- Ge, C–vacancy pair (C_Ge–v_Ge), at the measured lattice, charge -3, spin 1/2, about Cs symmetry, nucleus: Ge with 4 Ge at 2.45 to 2.46 Å, 5.8 Å from the atom with the most spin, mean of 2 alike: PBEsol on HSE06 geometries (remark: the isotropic part lacks core polarization) isotropic ⁷³Ge hyperfine constant -2.59 MHz, uniaxial part (A∥ − A_iso)/2 of the Ge-73 hyperfine tensor -0.89 MHz
- rutile GeO2 in P42/mnm, Cd on Ge's site, charge -1, spin 1/2, about D2h symmetry, nucleus: Ge with 6 O at 1.83 to 1.93 Å, 2.92 Å from the atom with the most spin, mean of 2 alike: HSE06 (remark: the isotropic part lacks core polarization) isotropic ⁷³Ge hyperfine constant 11.1 MHz, uniaxial part (A∥ − A_iso)/2 of the Ge-73 hyperfine tensor -0.11 MHz